Calculated properties

Compound	Case	Functional	Remark	a_iso(¹¹B) [MHz]	Axial part b of the boron-11 hyperfine tensor (where A∥ = a + 2b) [MHz]
c-boron nitride	defect pair of a C substitutional on B and a C substitutional on B (C_B–C_B), charge +1, spin 1/2, about Cs symmetry, nucleus: B with 4 N at 1.55 to 1.57 Å, 2.35 Å from the atom with the most spin, mean of 2 alike	r2SCAN on HSE06 geometries	in a test radical the isotropic part was over 25% off the all-electron value	20.8	1.56